According to LAK ΔSCF on r²SCAN geometries, an O atom (neighbours Ga at 1.84 Å (which has 4 O), Zn at 1.94 Å (4 O), In at 2.14 Å (6 O); 3.08 Å from the defect) at an O vacancy (charge +2; the missing O was bonded to 1 Ga and 2 Zn; nearest metals Ga at 2.0 Å, Zn at 2.1 Å, Zn at 2.7 Å, Ga at 3.1 Å and Ga at 3.1 Å) in amorphous InGaZnO4 cooled from the melt at 3 K/ps (remark: not checked against measurements; a learned potential made the glass; the structure isn't a minimum in HSE06; includes a lasting rearrangement of the glass; without the cell's charged background, about 0.2 eV higher per unit of positive charge) has a core-electron binding energy shift ΔCEBE of O 1s from the O mean in the defect-free film of -0.25 eV.

According to HSE06 hybrid DFT, interstitial H complexed with the O vacancy in monoclinic ZrO2 (space group P2_1/c) (charge -2, spin 1/2, on the O site with 4 Zr at a mean 2.21 Å, about C1 symmetry, nucleus: Zr with 1 H at 2.07 Å and 6 O at 2.07 to 2.31 Å, 3.27 Å from the atom with the most spin) (remark: hardly checked against measurements for such a metal; much of the isotropic part may be the PAW potential's error; the isotropic part is numerically unsure by about 3 MHz; the orbital term is left out, and may be large; the isotropic part lacks core polarization) has a ⁹¹Zr principal hyperfine coupling constant of smallest magnitude of -0.47 MHz, an intermediate-magnitude principal value of the ⁹¹Zr hyperfine tensor of -6.76 MHz and a largest-magnitude principal value of the ⁹¹Zr hyperfine tensor of 9.20 MHz.

At the ωB97M-V//ωB97X-D3(BJ) level, gaseous AuS⁺ (cation of: gold monosulfide) shows a 2S+1 (ground state) of 3.

At the r2SCAN meta-GGA level, the Hf vacancy in HfSi (space group Pnma) (remark: not checked against measurements) shows an activation volume of migration along the b axis of 6.2 Å³, a Vineyard prefactor for migration along b of 18 THz and an unstable-mode frequency (magnitude) at the saddle point for diffusion along the b axis of 2.4 THz.

According to harmonic transition-state theory on r²SCAN+rVV10//rev-vdW-DF2, the surface reaction CH2N_ads → HCN_ads + H_ads on CoSi(100), Co/Si termination (remark: the same calculation in rev-vdW-DF2 missed its lab check on barriers; the slab's lower magnetic state isn't used) has a log10 of the forward rate constant in s⁻¹ at 200 °C of 3.7, a log10 of the forward rate constant in s⁻¹ at 300 °C of 5.5, a log10 of the forward rate constant in s⁻¹ at 400 °C of 6.8 and a log10 of the reverse rate constant in s⁻¹ at 300 °C, per site at unit coverages of 7.8.

At the transition-state theory on rev-vdW-DF2//r²SCAN+rVV10 level, the reaction [C2H3N3]* + Ru(tmm)(CO)3 → [C2H3N3]Ru(tmm)(CO)2* + CO (Ru(tmm)(CO)3 = tricarbonyl(trimethylenemethane)ruthenium) at a full inhibitor layer of 1,2,4-triazole (bound by triazole → C2H3N3*; 3.8 per nm²), less one molecule per cell, on clean (0001) surface of ruthenium (1.57 nm² cell, gas at 10 Pa) (remark: not checked against measurements; from a constrained structure, not a true saddle; the rate leaves out the wait in a deeper state, so may be far too fast; the top may be a constrained point on the way into the layer; with estimated vibrations) shows a log10 k_fwd (k_fwd in s⁻¹, adsorbed reactant) at 250 °C of 9.5.

According to PBEsol on HSE06 geometries, interstitial H next to interstitial N in wurtzite AlN (space group P63mc) (charge +1, spin 1/2, about C1 symmetry) has a net unpaired spin on all aluminum atoms combined of 0.07 electrons, a net unpaired spin on all hydrogen atoms combined of 0.01 electrons and a net unpaired spin on all nitrogen atoms combined of 0.92 electrons.

According to rev-vdW-DF2, B adsorbed on Al/Ni-terminated NiAl(110) (1.4 B atoms/nm², most stable site) has a maximum atomic displacement d_max in the host of 0.34 angstrom and a strain energy in the host matrix of 0.48 eV.

According to LAK on r²SCAN geometries, an In atom (neighbours O at 2.03, 2.11, 2.11, 2.21 and 2.23 Å; nearest metal Ga at 2.97 Å; 4.57 Å from the defect) at an O vacancy (charge +1; the missing O was bonded to 2 In and 2 Ga; nearest metals In at 1.8 Å, Ga at 2.0 Å, In at 2.3 Å, Ga at 2.8 Å and Ga at 3.4 Å) in amorphous In-Ga oxide (In:Ga = 2:1) (remark: not checked against measurements; a learned potential made the glass; it may ionize in a larger cell; the isotropic part lacks core polarization; this form is never the stable one in HSE06) has a Fermi contact term for ¹¹⁵In of 115 MHz, a principal ¹¹⁵In hyperfine coupling constant of least magnitude of 112 MHz, a ¹¹⁵In A-tensor principal value (middle by absolute value) of 112 MHz and a ¹¹⁵In hyperfine coupling tensor principal component (largest in magnitude) of 120 MHz.

At the RPBE at r²SCAN's lattice level, Si on C's site next to interstitial H in 4H-SiC (space group P63mc) (4H polytype, charge -1, Cs symmetry, local vibrational mode: the highest of 3, mainly a stretch of Si-H) shows an ω_harm of 1879 cm⁻¹.

At the r²SCAN+rVV10 level, wurtzite AlN with 41.7% In on the cation sublattice (stress-free, one quasi-random Al28In20N48 cell, uniform polarization reversal through the layered hexagonal structure) shows a mean anion displacement relative to the cations of 1.276 angstrom and a path-averaged dynamical charge of the anion of -2.97 e.

At the rev-vdW-DF2 level, SiCl adsorbed on Rh(111) (1.01 nm² cell) shows a work function at an adsorbate density of 5.0 nm⁻² of 5.18 eV, a mean Bader charge per adsorbate at 5.0 per nm² of 0.82 e, a work function at an adsorbate density of 6.0 nm⁻² of 5.17 eV, a mean Bader charge per adsorbate at 6.0 per nm² of 0.81 e, a work function at an adsorbate density of 7.0 nm⁻² of 5.13 eV and a mean Bader charge per adsorbate at 7.0 per nm² of 0.81 e.